DFT results

amorphous Ga2O3, O atom (bonded to 3 Ga; 3.10 Å from the defect) at an O vacancy (charge +2; the missing O was bonded to 4 Ga; nearest metals Ga at 1.9 Å, Ga at 2.1 Å, Ga at 2.4 Å, Ga at 2.6 Å and Ga at 3.1 Å) / HSE06 on r2SCAN geometries (remark: such values missed their lab check; a learned potential made the glass) / ¹⁷O quadrupolar coupling constant C_Q 5.36 MHz
V_O centre in the near-interface region of the Al2O3/4H-SiC(0001) system, Al2O3/4H-SiC interface #2 (C-face, (000-1)), 1.8 Å on the amorphous Al2O3 side, bonded to 3 Al / TASK (remark: one site in one model; the same calculation in HSE06 missed its lab check) / U_eff = E(q+1) + E(q−1) − 2E(q) at q = 0 1.74 eV
polar orthorhombic (Pca21) ZrO2 with Ba on 3.12% of the cation sites and compensating vacancies on 1.56% of the O sites, (001) film at +2% biaxial strain, one quasi-random Zr31BaO63 cell, single domain, axis 1 the long one and 3 along the polarization as counted from fluorite / DFT-PBEsol (remark: not checked against measurements) / out-of-plane d33,f of a substrate-clamped film -6.76 pm/V
Si(100)-(2×1), with one H on each dimer atom, surface Si atom (bonded to H and 2 Si, and to O of the adsorbate; 0.1 Å above the adsorbate-free surface's top heavy atom) beside reacted CO2 (inserted into a surface Si-Si bond), coverage 0.85 per nm² / PBEsol ΔSCF on r2SCAN+rVV10 geometries (remark: other products may be lower) / Si 2p3/2 core ionization energy (relative to the vacuum level of the surface with no adsorbate, calibrated using one experimental peak) 105.11 eV / XPS chemical shift of Si 2p3/2 from the substrate component 1.12 eV